{"formula": "otherwise H-terminated 4H-SiC(11-20)", "case": "reaction CH3* → CH3(g) (desorption of a radical) at a surface Si atom, adjacent C-H group, surface supercell of 1.07 nm²", "xc": "RPBE//r2SCAN+rVV10", "remark": "not checked against measurements", "desorption energy [eV]": 3.15}
{"formula": "CO2(ads) on Mo(321)", "xc": "detailed balance with unit sticking on r2SCAN+rVV10//rev-vdW-DF2", "remark": "the same calculation in rev-vdW-DF2 missed its lab check on binding energies", "log10 k_des(200 °C) in s⁻¹": -8.4, "log10 k_des(300 °C) in s⁻¹": -4.1, "log10 k_des(400 °C) in s⁻¹": -1.1}
{"formula": "am-InGaZnO4", "case": "O atom (bonded to 1 In and 2 Zn; 3.72 Å from the defect) at an O vacancy holding two H (charge 0; as two H on metals; the missing O was bonded to 2 In, 1 Ga and 1 Zn; nearest metals In at 2.1 Å, Zn at 2.2 Å, Ga at 2.3 Å, In at 2.6 Å and Zn at 3.0 Å)", "xc": "DFT (r2SCAN)", "remark": "such values missed their lab check; a learned potential made the glass", "¹⁷O QCC (C_Q) [MHz]": 2.96, "EFG asymmetry parameter η": 0.50}
{"formula": "F⁺ fragment ion production via e⁻ + ClF3 → ClF2 + F⁺ + 2e⁻ in the gas phase", "xc": "ωB97M-V//ωB97X-D3(BJ)", "remark": "not checked against measurements", "0 K thermochemical threshold energy [eV]": 19.44}
{"formula": "the (0001) surface of layered hexagonal (P63/mmc) AlN", "case": "bare, lowest termination found", "xc": "r2SCAN+rVV10", "remark": "not checked against measurements", "surface energy [J/m²]": 1.18}
{"formula": "rock-salt MgO", "case": "oxygen–magnesium divacancy (Va_{O}–Va_{Mg}), charge +1, spin 1/2, about C4v symmetry, nucleus: O with 6 Mg at 2.08 to 2.14 Å, 2.95 Å from the atom with the most spin, mean of 4 alike", "xc": "r2SCAN on HSE06 geometries", "¹⁷O quadrupolar coupling constant CQ [MHz]": -0.81, "Voronoi spin population of the atom [electrons]": 0.036}
{"formula": "amorphous SiO2 surface with Si-CH3 species at an areal density of 4.1 nm⁻²", "case": "F atom (bonded to Si of the surface) of reacted ClF3 (split into ClF (with no bond to the surface), CH3F (with CH3 from the slab, with no bond to the surface) and F (on Si)), adsorbate coverage of 0.69 per nm²", "xc": "PBEsol ΔSCF on r2SCAN+rVV10 geometries", "remark": "its lab check passed, but had no case like this; one small patch, and a learned potential made the glass; other products may be lower", "binding energy Eb of the fluorine 1s level with respect to the vacuum level of the surface without adsorbates (calibrated to one measured line) [eV]": 692.21}
{"formula": "gas-phase DEA reaction IO2 + e⁻ → IO⁻ + O", "xc": "ωB97M-V//ωB97X-D3(BJ)", "remark": "not checked against measurements", "0 K thermochemical threshold energy [eV]": -0.11}
{"formula": "dissociation of Ta(cyclo[CCHCHCHCH])(CO)4* into Ta(CO)4* and cyclo[CCHCHCHCH]* on the Al-terminated Al3Ta(110) surface", "xc": "optB88-vdW//rev-vdW-DF2", "remark": "the same calculation in rev-vdW-DF2 missed its lab check", "energy barrier for the surface reaction from the adsorbed initial state [eV]": 0.31}
{"formula": "short-circuited Pt(111)/wurtzite Al0.67Sc0.33N(0001)/Pt(111) capacitor", "case": "8 cation planes thick, ordered alloy with zigzag chains of the rarer cation, fcc Pt strained to fit the film, abrupt single-domain model, with 1/3 N added for each outermost cation at its top interface", "xc": "PBEsol with a finer k-mesh on r2SCAN+rVV10 geometries", "remark": "not checked against measurements", "up-polarity energy with respect to down polarity [J m-2]": -0.26}
{"formula": "antiparallel bilayer of WSi2N4 on MoSi2N4 with its upper layer shifted 7/12 of the cell's long diagonal from AbBcBbA AcCbCcA stacking", "case": "sites lettered from the bottom, anions in capitals, strained to a common lattice, AbBcBbA BaAcAaB is at 1/3", "xc": "r2SCAN+rVV10", "remark": "not checked against measurements", "energy relative to AbBcBbA BaAcAaB stacking [meV per unit cell]": 40.51, "vertical separation between the closest atomic planes of neighboring layers [angstrom]": 3.132, "potential step (top vacuum minus bottom vacuum) [mV]": 0.5}
{"formula": "amorphous oxide of In and Ga in the atomic ratio 1:5", "case": "O atom (bonded to 1 In and 2 Ga; 2.52 Å from the defect) at an O vacancy holding two H (charge 0; as two H on metals; the missing O was bonded to 1 In and 3 Ga; nearest metals Ga at 2.1 Å, Ga at 2.1 Å, In at 2.3 Å, Ga at 2.8 Å and In at 3.5 Å)", "xc": "DFT (r2SCAN)", "remark": "not checked against measurements; a learned potential made the glass; with the core hole its sign may differ", "initial-state chemical shift of the O 1s binding energy from its mean in the defect-free film [eV]": 0.18, "change in the atom's initial-state O 1s binding energy on introducing the defect [eV]": -0.05}
{"formula": "clean Ru(0001)", "case": "reaction Ru(dmpd)2 → C14H21Ru* + H* (by C-H scission; Ru(dmpd)2 = bis(2,4-dimethylpentadienyl)ruthenium) at a full inhibitor layer of (dimethylamino)trimethylsilane (bound by SiMe3(NMe2) → SiC5H14N* + ½ H2; 1.9 per nm²), supercell area of 1.57 nm²", "xc": "rev-vdW-DF2//r2SCAN+rVV10", "remark": "not checked against measurements; the inhibitors move aside, over an unknown barrier", "reaction energy from the separated reactants to the adsorbed products [eV]": 0.31}
{"formula": "reaction Si2H6* + Br* → SiH3SiH2* + HBr* on Si-terminated C54-TiSi2(111) precovered with 8.8 Br per nm²", "case": "A = 1.36 nm²", "xc": "r2SCAN+rVV10//rev-vdW-DF2", "remark": "the same calculation in rev-vdW-DF2 missed its lab check on clean surfaces' barriers; the layer has a lower arrangement that the search missed; the barrier may be too high, as the path starts above the reactants' lowest state; the surface itself rearranges; the layer rearranges into a lower form than its reference; the search may have missed a lower arrangement of the layer; may include a further rebuilding of the surface; the layer is metastable; it binds differently on the clean surface", "ΔETS relative to the clean surface (gas-phase reference for both) [eV]": 1.63}
{"formula": "gas-phase reaction MoO2Br2 + HOSiH2OSiH2OH → MoO(OSiH2OSiH2OH)(OH)Br2", "case": "path: proton relay through the neighboring OH; second reactant: a molecular model of a pair of neighbouring silanols; surface modeled: silica", "xc": "PBE0-D3(BJ)//ωB97X-D3(BJ)", "remark": "not checked against measurements; the direct proton transfer may be lower", "enthalpy of activation at 298 K (singlet pathway, from separated reactants) [kJ mol⁻¹]": 29.3}
{"formula": "perovskite SrTiO3 with 1 Ti replaced by Zr in a supercell of 4 formula units", "case": "coherent epitaxial (001) film on SrMoO3, P1 symmetry, pseudocubic a ≤ b, single-domain state at 0 K and constant strain", "xc": "r2SCAN+rVV10 with PBEsol's Born charges and ε∞", "remark": "this method missed its lab check; for one orientation of the dopants; the cell is polar, so this may be a frozen ferroelectric's response; omits the quantum motion that keeps real SrTiO3 non-polar", "out-of-plane εr between E = −1 and +1 MV/cm": 52.0, "out-of-plane ΔP at 1 MV/cm (stiffer polarity) [μC cm⁻²]": 3.97, "volumetric energy storage density (ESD) at 1 MV/cm across the film thickness in the stiffer bias polarity [J/cm³]": 1.93}